| formula | symmetry | system | method | volume [Å³ per atom] |
|---|---|---|---|---|
| HgZnS2 | P63mc | +0.8% uniaxial strain along [11-20] | DFT-PBEsol | 22.2 |
| Al₃B₅N₈ | Amm2 | - | MACE-MPA-0+D3(BJ) (machine-learned potential) | 10.4 |